{"compound": "adsorbed SiH3 on Mo(321) with preadsorbed F at 10.8 atoms/nm²", "system": "1.11 nm² of surface per periodic cell", "method": "rev-vdW-DF2", "remark": "the layer rearranges into a higher form than its reference, and a lower one may exist", "nearest-neighbour Si_ads–Mo_surf distance [Å]": 2.59, "nearest-neighbour H_ads–Mo_surf distance [Å]": 1.88, "maximum Si–H bond distance in the adsorbate [Å]": 1.65}